DFT results

LiBiI₄ [Imma] (-0.5% biaxial strain in the (001) plane) was studied in r²SCAN (remark: doubtful), where its harmonic mean of the directional hole effective masses equals 0.812 m0.
Within PET-MAD-S 1.6 (machine-learned potential), TaNb3N4 [Cmmm] is found to have a G_H of 78.67 GPa and a Hill-averaged Young's modulus of 213.7 GPa.
NbMoCN [P3m1] (P3m1 order with 62% unlike pairs) was studied in SevenNet-l3i5 (machine-learned potential), where its C44 equals 121.3 GPa, its maximum zone-centre vibrational frequency of the computational cell equals 637.2 cm^-1 and its energy relative to the P3m1 ordering with 25% unlike pairs equals -0.820 meV atom⁻¹.
AgMnF₃ [R3̄] was studied in r²SCAN, where its magnetization M equals 0.0 μB/atom.